DFT results

Q: What does DFT (r2SCAN) give for Au on Hf's site in HfZrO4 (space group Pc) (net spin 1 μB at charge -4 and 0 μB at charge -5, in a metastable form at charge -4) (remark: one charge is never the lowest (negative U); it has rearranged away from the named sites; an unsure charge correction; such values missed their lab check)?
A: The Franck–Condon relaxation energy in charge state -4 after a vertical transition from charge state -5 is 0.98 eV, the S (q = -4, from the q = -5 geometry) is 40, the effective phonon frequency ħΩ for charge state -4 in the -4/-5 configuration coordinate diagram is 19 meV, the Franck–Condon relaxation energy in charge state -5 after a vertical transition from charge state -4 is 1.07 eV, the S (q = -5, from the q = -4 geometry) is 42 and the effective phonon frequency ħΩ for charge state -5 in the -4/-5 configuration coordinate diagram is 21 meV.

Task: estimate the DFT (r2SCAN) result for interstitial hydrogen paired with a sulfur substitutional on oxygen in baddeleyite-type HfO2 (O site with Hf coordination number 3 and average bond distance 2.08 Å, supercell moment 0 μB for charge +3, 1 μB for charge +2) (remark: it has rearranged away from the named sites; one charge is never the lowest (negative U); such values missed their lab check).
Answer: Franck–Condon relaxation energy in charge state +3 after a vertical transition from charge state +2 2.00 eV, S (q = +3, from the q = +2 geometry) 36, effective phonon frequency ħΩ for charge state +3 in the +3/+2 configuration coordinate diagram 52 meV, Franck–Condon relaxation energy in charge state +2 after a vertical transition from charge state +3 2.26 eV, S (q = +2, from the q = +3 geometry) 77 and effective phonon frequency ħΩ for charge state +2 in the +3/+2 configuration coordinate diagram 27 meV

Q: What does hybrid DFT (HSE06) give for Ge on Si's site next to S on C's site in 4H-SiC (space group P63mc) (on the hexagonal site of C and the hexagonal site of Si, net spin 1 μB at charge +1 and 0 μB at charge 0) (remark: the pair isn't bound at some charges; such values missed their lab check)?
A: The Franck–Condon relaxation energy in charge state +1 after a vertical transition from charge state 0 is 0.56 eV, the S (q = +1, from the q = 0 geometry) is 11, the effective phonon frequency ħΩ for charge state +1 in the +1/0 configuration coordinate diagram is 45 meV, the Franck–Condon relaxation energy in charge state 0 after a vertical transition from charge state +1 is 0.34 eV, the S (q = 0, from the q = +1 geometry) is 5.9 and the effective phonon frequency ħΩ for charge state 0 in the +1/0 configuration coordinate diagram is 49 meV.

Task: estimate the hybrid DFT (HSE06) result for interstitial carbon in monoclinic ZrO2 (space group P21/c) (total magnetization (μB): 1 for q = +3, 0 for q = +2, metastable minimum for q = +3) (remark: one charge is never the lowest (negative U); such values missed their lab check).
Answer: Franck–Condon relaxation energy in charge state +3 after a vertical transition from charge state +2 1.22 eV, S (q = +3, from the q = +2 geometry) 26, effective phonon frequency ħΩ for charge state +3 in the +3/+2 configuration coordinate diagram 41 meV, Franck–Condon relaxation energy in charge state +2 after a vertical transition from charge state +3 1.56 eV, S (q = +2, from the q = +3 geometry) 29 and effective phonon frequency ħΩ for charge state +2 in the +3/+2 configuration coordinate diagram 50 meV

Q: What does hybrid DFT (HSE06) give for N on O's site next to a vacancy of Zn in InGaZnO4 (space group P2/m) (with its cations ordered, on the O site with 3 In + 1 Zn neighbours at a mean 2.12 Å, and after taking an electron on the O site with 2 Ga + 2 Zn neighbours at a mean 1.99 Å, net spin 0 μB at charge +3 and 1 μB at charge +2) (remark: it has rearranged away from the named sites; the same atoms are lower as another defect; such values missed their lab check)?
A: The Franck–Condon relaxation energy in charge state +3 after a vertical transition from charge state +2 is 1.44 eV, the S (q = +3, from the q = +2 geometry) is 42, the effective phonon frequency ħΩ for charge state +3 in the +3/+2 configuration coordinate diagram is 31 meV and the effective phonon frequency ħΩ for charge state +2 in the +3/+2 configuration coordinate diagram is 35 meV.

Task: estimate the HISS result for substitutional phosphorus paired with substitutional bismuth in diamond-cubic Ge (total magnetization (μB): 0 for q = +2, 1 for q = +1) (remark: one charge is never the lowest (negative U); the pair isn't bound at some charges; from an extrapolated curve; such values missed their lab check).
Answer: Franck–Condon relaxation energy in charge state +1 after a vertical transition from charge state +2 0.18 eV and S (q = +1, from the q = +2 geometry) 14

Q: What does DFT (r2SCAN) give for a lithium substitutional on gallium paired with an aluminum substitutional on gallium in wurtzite GaN (space group P63mc) (total magnetization (μB): 1 for q = -1, 0 for q = -2) (remark: from an extrapolated curve; such values missed their lab check)?
A: The Franck–Condon relaxation energy in charge state -1 after a vertical transition from charge state -2 is 0.38 eV and the S (q = -1, from the q = -2 geometry) is 9.3.

Task: estimate the HISS result for Ir on Al's site in wurtzite AlN (space group P63mc) (net spin 2 μB at charge 0 and 3 μB at charge -1) (remark: such values missed their lab check).
Answer: Franck–Condon relaxation energy in charge state 0 after a vertical transition from charge state -1 0.98 eV, S (q = 0, from the q = -1 geometry) 43, effective phonon frequency ħΩ for charge state 0 in the 0/-1 configuration coordinate diagram 19 meV, Franck–Condon relaxation energy in charge state -1 after a vertical transition from charge state 0 1.11 eV, S (q = -1, from the q = 0 geometry) 46 and effective phonon frequency ħΩ for charge state -1 in the 0/-1 configuration coordinate diagram 21 meV

Task: estimate the DFT (r2SCAN) result for Mo on Ga's site in β-Ga2O3 (space group C2/m) (on the Ga site with 6 O neighbours at a mean 2.00 Å, net spin 2 μB at charge +1 and 3 μB at charge 0) (remark: such values missed their lab check).
Answer: Franck–Condon relaxation energy in charge state +1 after a vertical transition from charge state 0 0.91 eV, S (q = +1, from the q = 0 geometry) 16, effective phonon frequency ħΩ for charge state +1 in the +1/0 configuration coordinate diagram 51 meV, Franck–Condon relaxation energy in charge state 0 after a vertical transition from charge state +1 0.89 eV, S (q = 0, from the q = +1 geometry) 16 and effective phonon frequency ħΩ for charge state 0 in the +1/0 configuration coordinate diagram 49 meV

Task: estimate the DFT (r2SCAN) result for interstitial hydrogen paired with a titanium substitutional on silicon in β-Si3N4 (total magnetization (μB): 0 for q = +1, 1 for q = 0, metastable minimum for q = 0) (remark: such values missed their lab check).
Answer: Franck–Condon relaxation energy in charge state +1 after a vertical transition from charge state 0 0.75 eV, S (q = +1, from the q = 0 geometry) 11, effective phonon frequency ħΩ for charge state +1 in the +1/0 configuration coordinate diagram 60 meV, Franck–Condon relaxation energy in charge state 0 after a vertical transition from charge state +1 0.74 eV, S (q = 0, from the q = +1 geometry) 11 and effective phonon frequency ħΩ for charge state 0 in the +1/0 configuration coordinate diagram 58 meV

Q: What does DFT (r2SCAN) give for interstitial hydrogen paired with a sulfur substitutional on oxygen in low quartz (SiO2) (total magnetization (μB): 1 for q = +2, 0 for q = +1, metastable minimum for q = +1) (remark: the same atoms are lower as another defect; the pair isn't bound at some charges; one charge would lose its carrier to a band; from an extrapolated curve; such values missed their lab check)?
A: The Franck–Condon relaxation energy in charge state +2 after a vertical transition from charge state +1 is 0.85 eV and the S (q = +2, from the q = +1 geometry) is 22.

Task: estimate the HISS result for a platinum substitutional on zinc in wurtzite ZnO (total magnetization (μB): 2 for q = +2, 1 for q = +1) (remark: the spin is unsure; such values missed their lab check).
Answer: Franck–Condon relaxation energy in charge state +2 after a vertical transition from charge state +1 0.94 eV, S (q = +2, from the q = +1 geometry) 50, effective phonon frequency ħΩ for charge state +2 in the +2/+1 configuration coordinate diagram 15 meV, Franck–Condon relaxation energy in charge state +1 after a vertical transition from charge state +2 1.11 eV, S (q = +1, from the q = +2 geometry) 47 and effective phonon frequency ħΩ for charge state +1 in the +2/+1 configuration coordinate diagram 20 meV